Simulation summary

Crystal  Space group  measured  Theory  Result
Ni-Pd-Al compound NiPd4Al5  P4/mmm  -  r²SCAN  C11 220 GPa; C12 144 GPa; C13 153 GPa; C33 213 GPa; C44 98.2 GPa; C66 95.5 GPa
LaYCu2GeSi  P3m1  -  r²SCAN  C11 193 GPa; C12 50.3 GPa; C13 61.1 GPa; C33 115 GPa; C44 58.2 GPa; C14 7.2 GPa
Ga2TeS4  I4/m  -  r²SCAN+rVV10  C11 63.6 GPa; C12 -7.2 GPa; C13 13.6 GPa; C33 111 GPa; C44 21.9 GPa; C66 20.5 GPa
CrV3O10 (chromium vanadium oxide)  P-4m2  -  r²SCAN+U+rVV10  C11 232 GPa; C12 74.2 GPa; C13 38.8 GPa; C33 54.1 GPa; C44 28.9 GPa; C66 52.0 GPa
Pd2Pt6B (palladium platinum boride)  Fm-3m  -  r²SCAN  C11 276 GPa; C12 215 GPa; C44 31.7 GPa
Sc-Pd-Ga compound Sc2Pd2Ga3  C2/m  -  r²SCAN  C46 -2.0 GPa
Sc2Rh3Ga  P-3m1  -  r²SCAN  C11 267 GPa; C12 119 GPa; C13 119 GPa; C33 267 GPa; C44 78.4 GPa; C14 -5.4 GPa
Cs3P7 (cesium phosphide)  P41  -  r²SCAN+rVV10  C11 21.5 GPa; C12 9.4 GPa; C13 8.9 GPa; C33 29.8 GPa; C44 4.7 GPa; C66 5.0 GPa
Gd3Ga5O12  Ia-3d  C11 = 285.7 GPa (garnet, single crystal, 293 K), C12 = 114.9 GPa (garnet, single crystal, 293 K, sample labelled [110]), C44 = 90.4 GPa (garnet, single crystal, 293 K)  r²SCAN  C11 284 GPa; C12 118 GPa; C44 88.9 GPa
Cs2Nb3O5Cl7  C2/c  -  r²SCAN+rVV10  C46 -5.1 GPa
LaNi2ZnAl4  Immm  -  r²SCAN  C11 173 GPa; C12 69.2 GPa; C13 43.2 GPa; C22 192 GPa; C23 74.3 GPa; C33 151 GPa
LiCa3OsO6 (lithium calcium osmium oxide)  R-3c  -  r²SCAN  C11 191 GPa; C12 87.8 GPa; C13 57.8 GPa; C33 219 GPa; C44 65.6 GPa; C14 1.8 GPa
Ta2NbFe3  P4/mmm  -  r²SCAN  C11 310 GPa; C12 144 GPa; C13 142 GPa; C33 311 GPa; C44 70.3 GPa; C66 70.5 GPa
NdEr3S6 (neodymium erbium sulfide)  P21/m  -  r²SCAN  C46 -0.3 GPa
Y3Co4B4N3  I4/mmm  -  r²SCAN  C11 341 GPa; C12 165 GPa; C13 139 GPa; C33 372 GPa; C44 109 GPa; C66 166 GPa
SrYNi2P2 (strontium yttrium nickel phosphide)  P63/mmc  -  r²SCAN  C11 206 GPa; C12 83.9 GPa; C13 57.7 GPa; C33 148 GPa; C44 49.1 GPa